{"formula": "corundum (Al₂O₃)", "case": "Ru at an interstitial site, net spin 1 μB at charge +3 and 0 μB at charge +2, in a metastable form at charge +3", "xc": "r2SCAN meta-GGA", "remark": "such energies were too low in their lab check", "vertical emission energy if radiative (electron capture at charge +3) [eV]": 5.02, "vertical photoionization energy (electron release from charge +2) [eV]": 7.11, "vertical photoionization energy (hole release from charge +3) [eV]": 2.13}
{"formula": "gaseous Ru(OAc)3⁺", "case": "triplet, cation of: tris(acetato)ruthenium", "xc": "ωB97X-D3(BJ)", "zero-point energy [eV]": 4.257}
{"formula": "C", "sg": "Fd3̄m, cubic", "case": "struck C lattice atom, bonded to 4 C, 184-atom cell at 0 K, kicked about 3° off [111], 3° from pointing at a bonded neighbour, on a line that passes 0.1 Å from the C atom 1.5 Å ahead, one trajectory after a recoil of 35.7 eV", "xc": "r2SCAN molecular dynamics", "potential energy over the perfect crystal's (at 23.73 fs) [eV]": 28.22, "potential energy over the perfect crystal's (at 35.57 fs) [eV]": 27.35, "potential energy over the perfect crystal's (at 54.54 fs) [eV]": 25.89, "potential energy over the perfect crystal's (at 81.93 fs) [eV]": 24.05, "potential energy over the perfect crystal's (at 121.56 fs) [eV]": 22.95}
{"formula": "H₃PO₄-assisted hydrolysis of the Si–O bond in Si(OSiH₃)₂(CH₃)-OSiH₃ (a low-k organosilicate cluster model) in aqueous solution", "case": "3 further explicit waters, etchant at 1 mol/L, associative path", "xc": "ωB97M-V/SMD//B3LYP-D4", "remark": "this method missed its lab check", "Gibbs energy of the reactant complex relative to the separated reactants (25 °C) [kJ/mol]": 28.3, "Gibbs energy of the intermediate relative to the separated reactants (adduct, 25 °C) [kJ/mol]": 105.6, "Gibbs energy of the second transition state relative to the separated reactants (Si-O breaks and 2 H transfers, 25 °C) [kJ/mol]": 105.6, "Gibbs energy of the product complex relative to the separated reactants (25 °C) [kJ/mol]": 36.1}
{"formula": "isolated slab with 5 metal-atom layers built from bulk ferroelectric Pca21 Hf₀.₅Zr₀.₅O₂ in the (111) orientation", "case": "polar axis c, Hf and Zr in alternate planes, bare", "xc": "r2SCAN+rVV10", "remark": "not checked against measurements", "mean bond length of O bound to 2 cations (at the polarization's negative face) [Å]": 1.99, "mean Bader charge of O bound to 2 cations (at the polarization's negative face) [e]": -1.25, "mean bond length of O bound to 3 cations (at the polarization's negative face) [Å]": 2.14, "mean Bader charge of O bound to 3 cations (at the polarization's negative face) [e]": -1.33, "mean bond length of O bound to 4 cations (at the polarization's negative face) [Å]": 2.20, "mean Bader charge of O bound to 4 cations (at the polarization's negative face) [e]": -1.33}
{"formula": "c-In₂O₃", "case": "O monovacancy, charge +1, spin 1/2, about C1 symmetry, nucleus: In with 5 O at 2.10 to 2.18 Å, 4.12 Å from the atom with the most spin", "xc": "PBEsol on HSE06 geometries", "remark": "probably depends on the cell's size; the isotropic part lacks core polarization", "isotropic ¹¹⁵In hyperfine coupling a [MHz]": 320, "axial ¹¹⁵In hyperfine coupling b (A∥ = a + 2b) [MHz]": 4.39}
{"formula": "SiN(CH₃)₂ on Si-terminated hexagonal MoSi₂(101̄1)", "xc": "optB88-vdW//rev-vdW-DF2", "remark": "the same calculation in rev-vdW-DF2 missed its lab check", "formation energy (against CH4(g), NH3(g), SiH4(g) and H2(g)) [eV]": 0.28}
{"formula": "amorphous InGaO_x (In/Ga = 1/5)", "case": "O atom (neighbours Ga at 1.88 Å (which has 4 O), Ga at 1.95 Å (6 O), In at 2.08 Å (5 O); H at 2.21 Å; 2.21 Å from the defect) at an O vacancy holding two H (charge +1; as two H on metals; the missing O was bonded to 1 In and 3 Ga; nearest metals Ga at 2.1 Å, Ga at 2.3 Å, In at 2.3 Å, Ga at 2.9 Å and In at 3.6 Å)", "xc": "LAK on r2SCAN geometries", "remark": "a learned potential made the glass; the structure isn't a minimum in HSE06; this form is never the stable one in HSE06", "isotropic ¹⁷O hyperfine coupling [MHz]": -35.4, "principal ¹⁷O hyperfine value (smallest in size) [MHz]": -16.2, "principal ¹⁷O hyperfine value (middle in size) [MHz]": -16.9, "principal ¹⁷O hyperfine value (largest in size) [MHz]": -73.1}
{"formula": "Ni2Al3", "sg": "P-3m1", "case": "O migration by the interstitial mechanism", "xc": "r2SCAN+rVV10 on rescaled r2SCAN geometries", "remark": "not checked against measurements; a lower path may have been missed; reaching this path from the most stable site may cost more", "migration barrier for diffusion in three dimensions (without zero-point energy) [eV]": 3.41, "migration barrier for diffusion in three dimensions (with zero-point energy from r2SCAN) [eV]": 3.42}
{"formula": "Ni3Sn-type Mg₃Cd", "case": "r2SCAN structure", "xc": "r2SCAN + Boltzmann transport with a constant relaxation time", "remark": "this method missed its lab check on Hall coefficients for a constant mean free path", "ordinary weak-field Hall coefficient at 295 K (negative if electron-like) (field along a) [×10⁻¹⁰ m³/C]": 2.21, "ordinary weak-field Hall coefficient at 295 K (negative if electron-like) (field along c) [×10⁻¹⁰ m³/C]": 1.35, "ordinary weak-field Hall coefficient at 295 K (negative if electron-like) (averaged over directions) [×10⁻¹⁰ m³/C]": 1.92}
{"formula": "reaction CNH* → NH* + C* on Ni/Si-terminated NiSi(010) (axes b < a < c)", "xc": "optB88-vdW//rev-vdW-DF2", "remark": "the same calculation in rev-vdW-DF2 missed its lab check", "activation barrier from the adsorbed reactant [eV]": 1.11}
{"formula": "LuCu4Al8", "sg": "I4/mmm", "case": "r2SCAN structure", "xc": "r2SCAN + spin-orbit coupling + Boltzmann transport with a constant mean free path", "remark": "not checked against measurements", "transverse orbital magnetoresistance Δρ/ρ (averaged over three axes, with field times mean free path at 100 T nm) [%]": 3.8, "transverse orbital magnetoresistance Δρ/ρ (averaged over three axes, with field times mean free path at 1000 T nm) [%]": 86, "longitudinal orbital magnetoresistance Δρ/ρ (averaged over three axes, with field times mean free path at 100 T nm) [%]": 1.9, "longitudinal orbital magnetoresistance Δρ/ρ (averaged over three axes, with field times mean free path at 1000 T nm) [%]": 27}
{"formula": "wurtzite-type AlN with yttrium substituted on 16.7% of the cation sites", "case": "stress-free, one quasi-random Al40Y8N48 cell, uniform polarization reversal through the layered hexagonal structure", "xc": "r2SCAN meta-GGA", "remark": "the same calculation in r2SCAN+rVV10 missed its lab check; real films switch at far lower fields", "intrinsic coercive field from the path's steepest slope (forward) [MV/cm]": 28.6, "intrinsic coercive field from the path's steepest slope (backward) [MV/cm]": 28.5}
{"formula": "otherwise H-passivated Si(001)-2×1 surface", "case": "reaction GeCl4(g) → GeCl3* + Cl* (dissociative adsorption) at neighbouring atoms of two dimers in one row (bare Ge and bare Ge), 2.36 nm² cell", "xc": "transition-state theory on r2SCAN+rVV10", "remark": "this method missed its lab check on barriers; a lower path may exist", "log10 of the rate constant of crossing the barrier in s⁻¹ (from the adsorbed state, 800 °C)": 11.6, "log10 of the rate constant of crossing the barrier in s⁻¹ (from the adsorbed state, 1000 °C)": 11.8}
{"formula": "hydroxylated (101) surface of α-cristobalite SiO₂, 4.9 OH nm⁻², all single silanols", "case": "reaction O-SiH(NMe2)2* + H2O2 → O-Si(NMe2)2(OH)* + H2O (oxidant's insertion; following O-H* + SiH(NMe2)3 → O-SiH(NMe2)2* + HNMe2; the grafted Si is bonded to one O of the surface), 1.63 nm² cell", "xc": "RPBE//r2SCAN+rVV10", "remark": "not checked against measurements", "activation barrier (from the adsorbed state) [eV]": 0.67, "transition-state energy (relative to the separated reactants) [eV]": 0.50, "reverse barrier (from the adsorbed products) [eV]": 5.11}
{"formula": "zinc-blende BP", "case": "La atom occupying a B lattice site, with the pure elements as reservoirs", "xc": "r2SCAN with HSE06 band edges", "remark": "not converged with the cell's size; not checked against measurements", "formation energy with Fermi level in mid gap [eV]": 6.86, "most stable charge with Fermi level in mid gap [e]": 0.00}
{"formula": "first transition state in the aqueous cleavage of the Si-N bond of Si(SiH3)(NH2)2-NHSiH3 (a cluster model of silicon-rich nitride) by F⁻", "case": "3 further explicit waters, etchant at 1 mol/L, associative path; at this point: Si-F forms", "xc": "ωB97M-V/SMD//B3LYP-D4", "Si-N Wiberg bond order (bond to the leaving group)": 0.73, "intrinsic atomic orbital charge on the central Si [e]": 1.37, "intrinsic atomic orbital charge on the leaving N [e]": -1.19, "Si-F Wiberg bond order (forming bond)": 0.15}
{"formula": "bare Pt(111) surface", "case": "reaction [C2H5O]* + Ru(tmm)(CO)3 → [C2H5O]Ru(tmm)(CO)2* + CO (Ru(tmm)(CO)3 = tricarbonyl(trimethylenemethane)ruthenium) at a full inhibitor layer of ethanol (bound by EtOH → C2H5O* + ½ H2; 4.2 per nm²), 1.67 nm² cell, gas at 10 Pa", "xc": "transition-state theory on rev-vdW-DF2//r2SCAN+rVV10", "remark": "not checked against measurements; an unconfirmed saddle; the reference layer relaxed to a lower form; with estimated vibrations", "log10 of the net rate per site in s⁻¹, ignoring competing reactions (150 °C)": -17.4, "log10 of the net rate per site in s⁻¹, ignoring competing reactions (250 °C)": -14.5, "log10 of the net rate per site in s⁻¹, ignoring competing reactions (350 °C)": -12.4}
{"formula": "gas-phase reaction SiMe2Cl2 + H2O → SiMeCl2(OH) + CH4", "xc": "r2SCAN-D4//PBE0-D3(BJ)", "reaction enthalpy at 298 K [kJ/mol]": -105.6}
{"formula": "V_O in a-InGaZnO₄", "case": "168-atom sample no. 4, Fermi level at the conduction band minimum, against ½O2", "xc": "r2SCAN meta-GGA", "remark": "a learned potential made the glass; not checked against measurements", "formation energy at the most stable site (charge +2) [eV]": 2.12, "formation energy at the most stable site (charge 0) [eV]": 2.98}
{"formula": "H-terminated 4H-SiC(0001) with bilayer steps", "case": "reaction SiH4(g) + H* → SiH3* + H2(g) (exchange with a surface group; the molecule's Si atom gives one of its own H atoms to the leaving group, and takes the surface's) at a surface C atom at a step's edge, 2.62 nm² cell", "xc": "r2SCAN+rVV10", "remark": "the saddle covers only a later part of the step", "lower bound on the transition state's imaginary frequency [cm-1]": 1119}
{"formula": "free-standing (110) film of 5 cation layers cut from zinc blende (F-43m) GaN", "case": "indexed on a 4.5 × 4.5 × 4.5 Å cell, bare", "xc": "r2SCAN+rVV10", "remark": "not checked against measurements", "effective coordination number in cation layer 1 (counted from the surface, mean of both faces)": 2.9, "effective coordination number in cation layer 2 (counted from the surface, mean of both faces)": 4.0, "effective coordination number in cation layer 3 (counted from the surface, mean of both faces)": 4.0}
{"formula": "gas-phase ion-pair formation e⁻ + BuPO3H2 → CH2CH2P(O)(OH)2⁻ (rearranged) + C2H5⁺ + e⁻", "case": "parent molecule: butylphosphonic acid", "xc": "B2GP-PLYP-D3(BJ)//ωB97X-D3(BJ)", "remark": "not checked against measurements", "thermochemical threshold energy at 0 K [eV]": 8.31}
{"formula": "fluorinated rutile SnO₂(110) (4.7 terminal F/nm², 4.7 bridging F/nm²) after replacement of 3.1 O/nm² with 2 F each", "case": "1.29 nm² cell", "xc": "rev-vdW-DF2//r2SCAN+rVV10", "remark": "a rebuilt layer, which a real surface needn't reach; sensitive to the slab's thickness", "shift of the vacuum level from the unmodified surface (against the potential deep in the slab) [eV]": 0.76}
{"formula": "gaseous SnH(NCMe)", "case": "name: (acetonitrile)hydridotin", "xc": "ωB97M-V//ωB97X-D3(BJ)", "remark": "not checked against measurements", "adiabatic ionization energy [eV]": 5.81}
{"formula": "unpassivated, adsorbate-free Si(001) surface, 2×1", "case": "reaction GeH4(g) → GeH3* + H* (dissociative adsorption; GeH3 goes to the Si atom and H to the As atom) at the two atoms of one dimer (bare Si and bare As), 2.36 nm² cell", "xc": "r2SCAN+rVV10", "remark": "other bonds change too; the product isn't quite the equation's", "zero-point correction to the reaction energy (from the separated reactants to the product) [eV]": -0.01}
{"formula": "NbN", "sg": "Fm3̄m, cubic", "case": "in shear on (110) along [1-10], other stresses relaxed", "xc": "DFT (PBEsol)", "remark": "in r2SCAN the structure is unstable, or nearly so, even before it's strained", "true shear stress (at 1.4% shear strain) [GPa]": 4.15, "true shear stress (at 3.5% shear strain) [GPa]": 9.68, "true shear stress (at 7% shear strain) [GPa]": 17.8, "true shear stress (at 10.5% shear strain) [GPa]": 23.7, "true shear stress (at 14% shear strain) [GPa]": 26.6, "true shear stress (at 17.5% shear strain) [GPa]": 27.5}
{"formula": "ZrMoP", "sg": "P6̄2m, hexagonal", "case": "r2SCAN structure", "xc": "HSE06 hybrid DFT", "mean Fermi velocity [×10⁵ m/s]": 4.07}
{"formula": "O vacancy near the SiO₂/GaN interface, polar faces of GaN", "case": "5.9 Å into the amorphous SiO2 from interface 2, the N face, (000-1), of GaN against SiO2, at a site bonded to 2 Si", "xc": "HSE06 hybrid DFT", "remark": "one site in one model; a metastable level; includes a wider rearrangement of the stack; not converged with the cell's size; this method missed its lab check; includes rebonding", "mass-weighted displacement ΔQ between the charge states (+1/0) [amu^½ Å]": 26.6}
{"formula": "gas-phase dissociative ionization e⁻ + Zr(tBu)Cl3 → ZrCl3⁺ + tBu + 2 e⁻", "xc": "PBE0-D3(BJ)//ωB97X-D3(BJ)", "remark": "not checked against measurements", "thermochemical threshold energy at 0 K [eV]": 10.35}
{"formula": "water-solvated [ReO₃Cl(H₂O)₂] complex", "case": "distorted octahedral, singlet", "xc": "ωB97M-V/SMD//B3LYP-D4 with no outer waters", "intrinsic atomic orbital charge on Re [e]": 2.10, "intrinsic atomic orbital charge on the Cl ligand [e]": -0.54, "mean intrinsic atomic orbital charge per oxo ligand [e]": -0.62, "mean intrinsic atomic orbital charge per water ligand [e]": 0.15, "intrinsic atomic orbital charge on the most positive H [e]": 0.444}
{"formula": "β-Ga₂O₃", "case": "Ca atom occupying a Ga lattice site, in its lowest form at each charge", "xc": "HSE06 hybrid DFT", "remark": "the supercell may bias an open shell's anisotropy; not checked against measurements", "lowest principal value of the elastic dipole (positive if it expands the crystal) (charge 0) [eV]": 12.1, "middle principal value of the elastic dipole (positive if it expands the crystal) (charge 0) [eV]": 15.8, "highest principal value of the elastic dipole (positive if it expands the crystal) (charge 0) [eV]": 17.9}